First-principles data

Task: estimate the the Boltzmann equation for a metal (r2SCAN, scaled by Ziman's formula, with PBEsol's spin-orbit correction) result for AuCdIn (F-43m).
Answer: phonon-limited resistivity at 77 K by Ziman's formula in r2SCAN, with any correction for spin-orbit coupling 1.40 μΩ cm

Task: estimate the the Boltzmann equation for a metal (r2SCAN, scaled by Ziman's formula, with PBEsol's spin-orbit correction) result for YMg2Pt (Cmcm).
Answer: phonon-limited resistivity at 77 K by Ziman's formula in r2SCAN, with any correction for spin-orbit coupling 6.72 μΩ cm

Q: What does the Boltzmann equation for a metal (r2SCAN, scaled by Ziman's formula, with PBEsol's spin-orbit correction) give for HfZrC (C2/m)?
A: The phonon-limited resistivity at 77 K by Ziman's formula in r2SCAN, with any correction for spin-orbit coupling is 4.23 μΩ cm.

Task: estimate the the Boltzmann equation for a metal (r2SCAN, scaled by Ziman's formula, with PBEsol's spin-orbit correction) result for GeTa (Pnma) (spin-orbit: if heavy).
Answer: phonon-limited resistivity at 77 K by Ziman's formula in r2SCAN, with any correction for spin-orbit coupling 30.55 μΩ cm

Q: What does the Boltzmann equation for a metal (r2SCAN, scaled by Ziman's formula, with PBEsol's spin-orbit correction) give for Al₃HfZr₁₂ (P4/mmm)?
A: The phonon-limited resistivity at 77 K by Ziman's formula in r2SCAN, with any correction for spin-orbit coupling is 19.74 μΩ cm.

Task: estimate the the Boltzmann equation for a metal (r2SCAN, scaled by Ziman's formula, with PBEsol's spin-orbit correction) result for HfZr2C3 (P-3m1).
Answer: phonon-limited resistivity at 77 K by Ziman's formula in r2SCAN, with any correction for spin-orbit coupling 0.92 μΩ cm

Task: estimate the the Boltzmann equation for a metal (r2SCAN, scaled by Ziman's formula, with PBEsol's spin-orbit correction) result for Al₂AuTh (Cmcm).
Answer: phonon-limited resistivity at 77 K by Ziman's formula in r2SCAN, with any correction for spin-orbit coupling 5.01 μΩ cm

Q: What does the Boltzmann equation for a metal (r2SCAN, scaled by Ziman's formula, with PBEsol's spin-orbit correction) give for Sc3SnC (Pm-3m)?
A: The phonon-limited resistivity at 77 K by Ziman's formula in r2SCAN, with any correction for spin-orbit coupling is 2.27 μΩ cm.

Q: What does the Boltzmann equation for a metal (r2SCAN, scaled by Ziman's formula, with PBEsol's spin-orbit correction) give for CaIn₂Pt (Cmcm)?
A: The phonon-limited resistivity at 77 K by Ziman's formula in r2SCAN, with any correction for spin-orbit coupling is 3.35 μΩ cm.

Task: estimate the the Boltzmann equation for a metal (r2SCAN, scaled by Ziman's formula, with PBEsol's spin-orbit correction) result for LiTe₆Zr₃ (P-31m) (spin-orbit: if heavy).
Answer: phonon-limited resistivity at 77 K by Ziman's formula in r2SCAN, with any correction for spin-orbit coupling 16.82 μΩ cm

Task: estimate the the Boltzmann equation for a metal (r2SCAN, scaled by Ziman's formula, with PBEsol's spin-orbit correction) result for C₂NbTa₂ (C2/c).
Answer: phonon-limited resistivity at 77 K by Ziman's formula in r2SCAN, with any correction for spin-orbit coupling 2.84 μΩ cm

Task: estimate the the Boltzmann equation for a metal (r2SCAN, scaled by Ziman's formula, with PBEsol's spin-orbit correction) result for BaCaSn₂ (Cmcm).
Answer: phonon-limited resistivity at 77 K by Ziman's formula in r2SCAN, with any correction for spin-orbit coupling 25.17 μΩ cm

Q: What does the Boltzmann equation for a metal (r2SCAN, scaled by Ziman's formula, with PBEsol's spin-orbit correction) give for AsSc₂Te (P6₃/mmc) (spin-orbit: if heavy)?
A: The phonon-limited resistivity at 77 K by Ziman's formula in r2SCAN, with any correction for spin-orbit coupling is 3.27 μΩ cm.

Q: What does the Boltzmann equation for a metal (r2SCAN, scaled by Ziman's formula, with PBEsol's spin-orbit correction) give for AsSb (R3m)?
A: The phonon-limited resistivity at 77 K by Ziman's formula in r2SCAN, with any correction for spin-orbit coupling is 8.61 μΩ cm.

Q: What does the Boltzmann equation for a metal (r2SCAN, scaled by Ziman's formula, with PBEsol's spin-orbit correction) give for Mg2Tl (P-62m)?
A: The phonon-limited resistivity at 77 K by Ziman's formula in r2SCAN, with any correction for spin-orbit coupling is 5.56 μΩ cm.

Q: What does the Boltzmann equation for a metal (r2SCAN, scaled by Ziman's formula, with PBEsol's spin-orbit correction) give for Hf3Ni4Si4 (Immm)?
A: The phonon-limited resistivity at 77 K by Ziman's formula in r2SCAN, with any correction for spin-orbit coupling is 4.52 μΩ cm.